Task: estimate the transition-state theory on r²SCAN+rVV10 result for bis(ethylcyclopentadienyl)ruthenium adsorbed on a full inhibitor layer of (dimethylamino)dimethyl(3,3,3-trifluoropropyl)silane (bound by SiMe2(C2H4CF3)(NMe2) + H* → SiC5H10F3* + C2H7N; 0.7 per nm²) on methylated amorphous SiO2 (a model of SiOCH), with 2.8 Si-CH3 and 1.4 OH per nm² (1.45 nm² cell) (remark: not checked against measurements; one patch of a glass that a learned potential made; the slab may have a lower form; with estimated vibrations).
Answer: Arrhenius activation energy of molecular desorption (250 °C) 0.60 eV, log10 of the prefactor of molecular desorption in s⁻¹ (250 °C) 18.2, log10 of the rate constant of molecular desorption in s⁻¹ (150 °C) 11.1 and log10 of the rate constant of molecular desorption in s⁻¹ (250 °C) 12.5